First-principles data

Compound & Symmetry & Theory & Rigidity modulus [GPa] & Elastic modulus (E) [GPa] \\
\hline
VNiGe & Pnma & r2SCAN & 86 & 218 \\